{"compound": "rhombohedral Al₂Ga₄BP₇", "space_group": "R3m, #160", "system": "neutral Ga vacancy (V_Ga) (site 3 of 4), 56-atom cell, from the pure elements", "method": "optB86b-vdW", "remark": "doubtful: it includes the strain energy of another functional's geometry", "ΔEf [eV]": 3.89}